Calculated properties

crystal & space group & case & functional & remark & result \\
\hline
1T-TiS$_{2}$ & - & (0001) facet & r²SCAN+rVV10 & - & electron affinity (semilocal DFT) 5.96 eV; ionization potential (semilocal DFT) 6.09 eV \\
La11Cr4ThN20 & P4 & - & DFT (r2SCAN) & - & bulk modulus 125 GPa \\
CrB-type MnB & - & - & DFT (PBEsol) & - & bulk modulus 277 GPa \\
YPd2Ga & P63/mmc & (10-12) surface & DFT (PBEsol) & - & workfunction 3.78 eV \\
monoclinic C5 Nb3 Sc3 & Cm & - & DFT (r2SCAN) & - & volume per atom 13.0 A^3/atom \\
Ba2LaAlO5 & Fmmm & - & G0W0@r²SCAN & - & quasi-particle gap from single-shot GW 5.06 eV \\
cubic Al1 La1 Ni7 Pt48 Zn7 & F$\bar{4}$3m & - & DFT (r2SCAN) & - & computed VBM–CBM gap 0.00 eV \\
Cu3Au-type TiIr$_{3}$ & - & - & DFT (r2SCAN) & - & density 18.16 g cm⁻³; formation energy with respect to competing phases -106 meV/atom; crystal binding energy relative to isolated atoms 7.30 eV atom⁻¹; density of states at the Fermi level 0.67 per eV per atom \\
tetragonal As1 Br1 S2 Zn4 & I$\bar{4}$ & - & hybrid DFT (HSE06) & - & computed E$_{g}$^dir 2.64 eV; bandgap calculated with spin–orbit coupling (SOC) 2.57 eV \\
cubic Nb1 Rh3 & Pm$\bar{3}$m & - & DFT (r2SCAN) & - & shear modulus μ 159 GPa; Young's modulus 399 GPa \\
orthorhombic Al2 Co1 Sr1 & Cmcm & - & DFT (r2SCAN) & - & maximum atomic magnetic moment μ$_{max}$ 0.70 Bohr magnetons; net magnetization 0.00 T; Fermi-level spin polarization magnitude 0.00 %; lowest energy among non-FM spin configurations, referenced to FM -8 meV per magnetic atom \\
cubic Al2 Li1 Sc3 & Fd$\bar{3}$m & - & DFT (r2SCAN) & - & computed VBM–CBM gap 0.00 eV \\
rhombohedral Br12 Si1 Zr6 & R$\bar{3}$ & (10$\bar{1}$1) facet & the study of adsorption in HSE06 (starting from r²SCAN+rVV10's structures) & - & HSE06 adsorption energy of H -0.56 eV \\
CaY2Co2Si3O12 & I41/acd & neutral O vacancy & r²SCAN+U & - & vacancy-induced change in total magnetic moment 0.00 Bohr magnetons \\
orthorhombic O41 Ru12 Tl12 & Imm2 & - & DFT (r2SCAN) & - & volume per atom 12.4 A^3/atom \\
Ba3PdV4(PO4)8 & P1 & - & r²SCAN+U & - & bulk modulus 63 GPa \\
trigonal Al2 As2 Ge4 Mg1 Te2 & P$\bar{3}$m1 & - & r²SCAN+rVV10 & - & volume per atom 24.8 A^3/atom \\
monoclinic Se4 Te2 W3 & Cm & - & r²SCAN+rVV10 & - & formation energy with respect to competing phases 23 meV/atom \\
cubic B1 H4 In1 & F$\bar{4}$3m & (2 1 0) facet & HSE06, as a correction to r²SCAN+rVV10 & - & HSE06 ionization potential 5.79 eV; HSE06 electron affinity 1.97 eV \\
W3TeS5 & Cmc21 & interstitial H & the study of a defect (r²SCAN+rVV10, against HSE06's band edges) & - & defect formation enthalpy at mid-gap E$_{F}$ under the growth conditions most favourable to the defect 1.89 eV \\
Mo3ReSi8 & Pm & - & DFT (r2SCAN) & - & density 6.92 g cm⁻³; formation energy with respect to competing phases 27 meV/atom; crystal binding energy relative to isolated atoms 5.57 eV atom⁻¹; density of states at the Fermi level 0.15 per eV per atom \\
Ca2As2O7 & P41212 & - & DFT (r2SCAN) & - & computed VBM–CBM gap 4.29 eV \\
orthorhombic Ge1 Ni1 O4 & Pnma & (1 0 0) facet & r²SCAN+rVV10 & - & ionization potential (semilocal DFT) 8.28 eV; electron affinity (semilocal DFT) 7.25 eV \\
cubic Mg1 Pt1 Ru1 Ti1 & F$\bar{4}$3m & (3 3 1) facet & DFT (r2SCAN) & - & specific surface energy 2.38 J m-2 \\
Cu16Zn8Sn7AsPTe7Se24 & Cm & - & HSEsol & - & magnetic moment 0.00 μB per atom \\
tetragonal Ca3 Cl4 Eu1 F4 & P4mm & - & DFT (r2SCAN) & the magnetic order is undecided & maximum atomic magnetic moment μ$_{max}$ 6.75 Bohr magnetons; net magnetization 0.38 T; lowest energy among non-FM spin configurations, referenced to FM 0.0 meV per magnetic atom \\
orthorhombic Cr1 O8 Si1 Te1 & C222$_{1}$ & (0 1 0) facet & HSE06, as a correction to r²SCAN+rVV10 & - & HSE06 ionization potential 9.81 eV; HSE06 electron affinity of the most stable surface 6.30 eV \\
cubic B3 P1 & Pa$\bar{3}$ & - & DFT (r2SCAN) & - & bulk modulus 150 GPa \\
cubic Ba3 O12 Si3 Y2 & Ia$\bar{3}$d & - & DFT (r2SCAN) & - & ΔE$_{f}$ -3.34 eV atom⁻¹ \\
tetragonal Ca1 Cr1 O4 & I4$_{1}$/amd & Cu interstitial (Cu$_\text{i}$) & DFT (r2SCAN) & - & binding energy for single-Cu insertion -1.06 eV; lattice volume expansion due to a single copper interstitial 7.5 Å³; change in total magnetic moment of the cell on adding one Cu atom 1 Bohr magnetons \\
hexagonal Os1 Re3 Sc2 & P6$_{3}$/mmc & (0001) facet & DFT (r2SCAN) & - & specific surface energy 2.68 J m-2 \\
monoclinic Cr2 O7 Ti2 & P2$_{1}$/c & - & r²SCAN+U & - & volume per atom 10.2 A^3/atom \\